First-principles data

formula & symmetry & system & method & result & lab value \\
\hline
Al1 O3 Y1 & C2/m, no. 12 & - & GGA-PBE & ρ 4.513 g/cm3; nearest-neighbor distance averaged over all atoms 1.981 Å; a-axis lattice constant 11.39 Å; unit-cell parameter b 3.184 Å; unit-cell parameter c 6.869 Å; interaxial angle β in the conventional cell 104.5 ° & Al1 O3 Y1 (Pnma): density 5.37 g/cm³ (298 K, Ce-activated) \\
Cd3 S4 Zn1 & P$\bar{4}$3m, no. 215 & lattice parameters set to Cd$_3$ZnSe$_4$ values & HSE06@PBE & computed smallest direct gap 1.888 eV & - \\
hexagonal CsMgCl$_3$ & - & (0001) in-plane biaxial strain of -0.5% & GGA-PBE & minimum optical phonon frequency ω$_{min}$ at the Γ point (imaginary modes negative) 30.45 1/cm; direction-averaged optical dielectric constant 2.641; isotropically averaged refractive index n(λ → ∞) 1.625; extraordinary minus ordinary refractive index 0.016 & - \\
Co2 Si1 & P6$_3$/mmc, no. 194 & under 3 GPa pressure & r2SCAN meta-GGA & computed band gap 0.00 eV & Co2 Si1 (Pnma) at ambient pressure: band gap 0 eV (metallic, no gap) \\